Calculated properties

crystal & symmetry & system & theory & result \\
\hline
Ni$_2$Y$_2$Te & P$\bar{6}$m2 & under biaxial strain of -2% in the (0001) plane & SevenNet-0 (machine-learned potential) & lowest zone-center optical phonon frequency (negative if imaginary) 84.34 1/cm \\
SnMgPb$_2$S$_4$ & P2/m & - & PBEsol & lowest zone-center optical phonon frequency (negative if imaginary) 43.31 1/cm \\
titanium dioxide & I4/mmm & - & HSE06 & lowest zone-center optical phonon frequency (negative if imaginary) 25.36 1/cm \\
AlAg$_2$ & Cm & - & PBEsol & lowest zone-center optical phonon frequency (negative if imaginary) 71.47 1/cm \\
Sr$_3$SeTe$_2$ & Immm & - & PBEsol & lowest zone-center optical phonon frequency (negative if imaginary) 63.07 1/cm; ε$_∞$ (isotropic average) 5.979; direction-averaged lattice contribution to the thermal conductivity at 300 K 5.384 W/mK; directionally averaged lattice thermal conductivity at 300 K without isotope scattering 5.492 W/mK; polarization-averaged long-wavelength refractive index 2.445 \\
Sn$_7$Si & R3m & under biaxial strain of +1.5% in the (11$\bar{2}$0) plane & r2SCAN & lowest zone-center optical phonon frequency (negative if imaginary) 31.89 1/cm \\
YBa & Cmmm & - & r2SCAN & lowest zone-center optical phonon frequency (negative if imaginary) 14.80 1/cm \\
Ta$_2$Sr$_3$O$_8$ & R$\bar{3}$m & cell parameters taken from Ba$_3$Ta$_2$O$_8$ & r2SCAN & lowest zone-center optical phonon frequency (negative if imaginary) -95.19 1/cm; ε$_∞$ (isotropic average) 3.190; polarization-averaged long-wavelength refractive index 1.786; n$_e$ − n$_o$ 0.030 \\